Computed values

At the r2SCAN+rVV10 level, an inhibitor layer of CF3C2H4SH (bound by CF3C2H4SH → C3H4SF3* + ½ H2) on bare Cu(111) (1.48 nm² cell, 0.7 molecules per nm²) shows a θ_vdW of 0.21, a largest pinhole diameter of 9.0 Å and a mean height of the topmost atoms of the molecules above the surface of 5.1 Å.
At the transition-state theory on optB88-vdW//r2SCAN+rVV10 level, the reaction O-H* + Ta(NtBu)(NMe2)3 → O-Ta(NHtBu)(NMe2)3* (Ta(NtBu)(NMe2)3 = (tert-butylimido)tris(dimethylamido)tantalum) at a full inhibitor layer of (dimethylamino)trimethylsilane (bound by SiMe3(NMe2) + H* → SiC3H9* + C2H7N; 2.8 per nm²), less one molecule per cell, on amorphous SiO2 with 4.1×10¹⁴ OH/cm² (surface cell area 1.45 nm², p = 10 Pa) (remark: not checked against measurements; one patch of a glass that a learned potential made; the product can fall back, so it assumes a further step that takes 1 s; the slab has a lower form; with estimated vibrations) shows a log10 of the net rate per site in s⁻¹ at 150 °C, ignoring competing reactions of -0.5, a log10 of the net rate per site in s⁻¹ at 250 °C, ignoring competing reactions of -3.8 and a log10 of the net rate per site in s⁻¹ at 350 °C, ignoring competing reactions of -5.9.